Calculated properties

Q: What does PBEsol on rescaled r2SCAN geometries give for the V_C–F complex in Ti2AlC (P63/mmc) (F neighboring 6 Ti, incl. C vacancy formation, μ_F from HF with H2 as product, μ_C from pure C) (remark: not checked against measurements)?
A: The heat of solution without zero-point correction is 1.58 eV and the zero-point-corrected dissolution energy (zero-point term from r²SCAN) is 1.52 eV.

Q: What does r2SCAN meta-GGA give for a Li atom occupying a Ga lattice site adjacent to a Sn atom occupying a Ga lattice site in beta-Ga2O3 (-1 charge state, on the gallium site with 6 oxygen neighbors between 1.94 and 2.07 Å) (remark: such values missed their lab check)?
A: The initial-state O 1s BE shift vs. pristine bulk (one atom, 3.3 Å from defect center) is -1.39 eV, the initial-state O 1s core-level binding-energy shift relative to the perfect crystal (single atom 3.4 Å from the defect center, lower value of the 2 inequivalent sites at that distance) is -1.11 eV, the initial-state ΔEB(O 1s) w.r.t. perfect crystal (one atom at r = 3.4 Å from defect center, higher-valued of 2 site types at this r) is 0.10 eV and the initial-state O 1s BE shift vs. pristine bulk (one atom, 3.5 Å from defect center) is 0.07 eV.

Task: estimate the PBEsol on HSE06 geometries result for a B atom occupying a Si lattice site adjacent to a Sc atom occupying a Si lattice site in 4H-SiC (P63mc) (4H polytype, charge -1, spin 1/2, on the hexagonal site of Si and the quasi-cubic site of Si, about Cs symmetry, nucleus: C with 4 Si at 1.87 to 1.90 Å, 2.81 Å from the atom with the most spin, mean of 2 alike).
Answer: isotropic HFCC for ¹³C 12.4 MHz, ¹³C anisotropic hyperfine parameter b (A∥ = a + 2b) 5.58 MHz and Voronoi atomic spin population ρ 0.051 electrons

Q: What does r2SCAN meta-GGA give for an In atom (bonded to 6 O; 3.59 Å from the defect) at an O vacancy holding two H (charge +2; as one H on metal and a hydroxyl; the missing O was bonded to 4 Zn; nearest metals Zn at 1.7 Å, Zn at 2.0 Å, Zn at 2.2 Å, Zn at 2.6 Å and In at 3.1 Å) in amorphous InZnO_x (In/Zn = 1/5) (remark: not checked against measurements; a learned potential made the glass; includes a lasting rearrangement of the glass; without the cell's charged background, about 0.2 eV higher per unit of positive charge; with the core hole its sign may differ)?
A: The initial-state chemical shift of the In 1s binding energy from its mean in the defect-free film is -0.39 eV and the defect-induced initial-state shift in the In 1s binding energy of the same atom is -0.11 eV.